{"compound": "monocalcium silicate-walstromite", "system": "nitrogen atom occupying an oxygen lattice site, 2i site, fractional coordinates 0.45, 0.69, 0.86, growth regime where this defect forms most readily", "method": "r2SCAN with HSE06 band edges", "formation energy for E_F in the middle of the band gap [eV]": 1.43}